First-principles data

Formula & Symmetry & Case & Theory & Remark & Result \\
\hline
BiVSe4 & P-6m2 & +3% shear strain between [11-20] and [0001] & PBE+D3(BJ) & - & average DOS within approximately ±0.2 eV of the Fermi level 0.530 states/eV per atom; spin polarization near EF -8.64 %; largest atomic spin magnetic moment 0.989 μ_B; ΔE vs. the undeformed cell -0.029 meV/atom; stress in shear -0.027 GPa \\
Zn3Sb2 & Pn-3m & at 4.5 GPa & WC & doubtful & average DOS within approximately ±0.2 eV of the Fermi level 0.261 states/eV per atom \\
PbZrNAs & P3m1 & - & PBE & - & average DOS within approximately ±0.2 eV of the Fermi level 0.454 states/eV per atom; Fermi-surface average of vF 6.185 10⁵ m/s \\
PtNi3Si4 & Pm & +1% biaxial strain in the (001) plane & LDA & - & average DOS within approximately ±0.2 eV of the Fermi level 0.277 states/eV per atom \\